Computed values

Formula & Symmetry & Functional & Result \\
\hline
Sc$_2$Ti$_3$Ni$_9$In$_5$ & C2 & DFT (r2SCAN) & mean atomic volume 15.0 Å³/atom \\
CoCr5O9 & P-1 & r2SCANh & highest magnetic moment on any atom 2.39 Bohr magnetons; spontaneous magnetization 0.00 T; magnetic energy difference ΔE = E$_{other}$ − E$_{FM}$ (lowest-energy other order) -51 meV per magnetic atom \\
LiH$_2$(BH$_4$) & I4$_1$md & hybrid DFT (HSE06) & mean atomic volume 8.5 Å³/atom \\
Ca$_2$HgO$_3$ & R$\bar{3}$m & DFT (r2SCAN) & mean atomic volume 15.9 Å³/atom \\